Simulation summary

Task: estimate the PET-MAD-S 1.6+D3(BJ) (machine-learned potential) result for TiSnSSe3 (Cm) (remark: doubtful).
Answer: V/N 23.3 Å^3/atom

Task: estimate the HSE06 result for Ti2VSi3 (Amm2) (under 4 GPa).
Answer: V/N 13.5 Å^3/atom

Q: What does HSE06 give for MgScInGa (Pmmm)?
A: The V/N is 20.0 Å^3/atom.

Q: What does r2SCAN give for Cs2TiBr5I (I4mm)?
A: The V/N is 36.9 Å^3/atom.